At the r2SCAN level, rhombohedral LaIr$_3$ (R$\bar{3}$m) (+3% strain along the [1$\bar{1}$00] axis, no transverse cell relaxation) (remark: doubtful: the cells may differ in a second way, such as a distortion that only some of them made, so their differences needn't come from the stated change) shows a mean nearest-neighbour distance of 2.759 Å, a shortest Ir–neighbor distance in the first coordination shell of 2.605 Å and a longest Ir bond length in the first coordination shell of 2.822 Å.

According to r2SCAN, orthorhombic ordered W$_{0.25}$Mo$_{0.75}$C (Pmm2) (under biaxial strain of +2.4% in the (001) plane, other dimensions fixed) has a mean nearest-neighbour distance of 2.225 Å, a shortest C–neighbor distance in the first coordination shell of 2.217 Å and a longest C bond length in the first coordination shell of 2.248 Å.

According to PBE+D3(BJ), Sr3Fe2O5Br2 (I4/mmm) (+2.25% uniaxial strain along [001], other dimensions held) has a mean nearest-neighbour distance of 2.311 Å, a shortest Sr–neighbor distance in the first coordination shell of 2.542 Å and a longest Sr bond length in the first coordination shell of 2.877 Å.

According to PBE, orthorhombic LaScO$_3$ (Pnma) (fixed LaYO$_3$ cell) has a mean nearest-neighbour distance of 2.259 Å and a Sc-site bond length averaged over the 6 nearest neighbours of 2.231 Å.

According to rev-vdW-DF2, rhombohedral GeSb$_2$Te$_4$ (R3m) (shear strain of +3.6% between the [1$\bar{1}$00] and [11$\bar{2}$0] directions) has a mean nearest-neighbour distance of 2.973 Å, a shortest Sb–neighbor distance in the first coordination shell of 2.992 Å and a longest Sb bond length in the first coordination shell of 3.218 Å.

At the PBE level, trigonal TiNb$_3$Al$_2$C$_2$ (P$\bar{3}$m1) (under biaxial strain of +2% in the (0001) plane, other dimensions fixed) shows a mean nearest-neighbour distance of 2.364 Å, a shortest Ti–neighbor distance in the first coordination shell of 2.144 Å and a longest Ti bond length in the first coordination shell of 2.144 Å.

According to PBE, rhombohedral CdGeSeTe (R3m) (fixed CdSnSeTe cell) has a mean nearest-neighbour distance of 2.821 Å and a Ge-site bond length averaged over the 6 nearest neighbours of 3.057 Å.

According to PBE+D3(BJ), rhombohedral TiReS$_2$Se$_2$ (R3m) (fixed WReS$_2$Se$_2$ cell) has a mean nearest-neighbour distance of 2.433 Å and a Ti-site bond length averaged over the 6 nearest neighbours of 2.454 Å.

At the PBEsol level, monoclinic NiAgCu$_2$ (P2$_1$/m) (under biaxial strain of -3% in the (010) plane, other dimensions fixed) shows a mean nearest-neighbour distance of 2.450 Å, a shortest Ag–neighbor distance in the first coordination shell of 2.565 Å and a longest Ag bond length in the first coordination shell of 2.639 Å.

At the PBEsol level, orthorhombic Fe$_2$Pt$_2$PdNi$_3$ (Pmm2) (-4.5% strain along the [001] axis, no transverse cell relaxation) shows a mean nearest-neighbour distance of 2.508 Å, a shortest Ni–neighbor distance in the first coordination shell of 2.483 Å and a longest Ni bond length in the first coordination shell of 2.624 Å.

At the PBE level, TaNbC2 (R-3m) (on the lattice of HfNbC2) shows a mean nearest-neighbour distance of 2.276 Å and a Ta-site bond length averaged over the 6 nearest neighbours of 2.270 Å.

At the PBE level, trigonal AuCuSn$_2$ (P$\bar{3}$m1) (under biaxial strain of +1.6% in the (0001) plane, other dimensions fixed) shows a mean nearest-neighbour distance of 2.739 Å, a shortest Cu–neighbor distance in the first coordination shell of 2.668 Å and a longest Cu bond length in the first coordination shell of 2.810 Å.